{"formula": "monoclinic CuGa5S8", "sg": "C2, #5", "xc": "r2SCAN", "remark": "signs depend on the cell's orientation", "second-harmonic coefficient (d16) [pm/V]": 16.2, "second-harmonic coefficient (d23) [pm/V]": -15.5, "second-harmonic coefficient (d22) [pm/V]": 5.25, "second-harmonic coefficient (d14) [pm/V]": 5.12}
{"formula": "hexagonal Ca(OH)Cl (calcium chloride hydroxide)", "sg": "P6_3mc, #186", "xc": "r2SCAN", "remark": "signs depend on the cell's orientation", "second-harmonic coefficient (d33) [pm/V]": 1.11, "second-harmonic coefficient (d31) [pm/V]": 0.11}
{"formula": "orthorhombic BaTeS2", "sg": "Imm2, #44", "xc": "r2SCAN", "remark": "signs depend on the cell's orientation", "second-harmonic coefficient (d33) [pm/V]": -15.2, "second-harmonic coefficient (d31) [pm/V]": 2.86, "second-harmonic coefficient (d32) [pm/V]": -0.96}
{"formula": "monoclinic HgCd2S3", "sg": "Cc, #9", "xc": "r2SCAN", "remark": "signs depend on the cell's orientation", "second-harmonic coefficient (d33) [pm/V]": -41.3, "second-harmonic coefficient (d12) [pm/V]": -28.5, "second-harmonic coefficient (d11) [pm/V]": 28.1, "second-harmonic coefficient (d32) [pm/V]": 20.4, "second-harmonic coefficient (d31) [pm/V]": 19.8, "second-harmonic coefficient (d13) [pm/V]": 0.36}
{"formula": "Mo3Se2S4", "sg": "P3m1", "xc": "r2SCAN", "remark": "signs depend on the cell's orientation", "second-harmonic coefficient (d33) [pm/V]": -8.39, "second-harmonic coefficient (d31) [pm/V]": 3.60, "second-harmonic coefficient (d22) [pm/V]": 2.46}
{"formula": "HgAl2S4", "sg": "I-4", "xc": "r2SCAN", "remark": "signs depend on the cell's orientation", "second-harmonic coefficient (d14) [pm/V]": 14.8, "second-harmonic coefficient (d31) [pm/V]": -4.05}
{"formula": "tetragonal KAg2PS4", "sg": "I-42m, #121", "xc": "r2SCAN", "remark": "signs depend on the cell's orientation", "second-harmonic coefficient (d14) [pm/V]": -15.6}
{"formula": "Sr2Zn2O2TeSe", "sg": "P3m1", "xc": "r2SCAN", "remark": "signs depend on the cell's orientation", "second-harmonic coefficient (d33) [pm/V]": 5.84, "second-harmonic coefficient (d31) [pm/V]": 2.07, "second-harmonic coefficient (d22) [pm/V]": 1.42}